First-principles data

compound & symmetry & theory & result \\
\hline
rhombohedral LiCuAl$_7$O$_{14}$H$_5$ & R3m, #160 & r2SCAN & bulk modulus B$_0$ 170 GPa \\
LaSb3Te6 & R3m & optB86b-vdW & formation enthalpy -0.44 eV/atom \\
orthorhombic Ba$_2$Hg(BO$_3$)$_2$ & Pbcn, #60 & r2SCAN0 & net magnetization 0.00 μB/atom \\
BiSn4PTe4 & Cm & r2SCAN & mean atomic volume 31.1 Å³/atom \\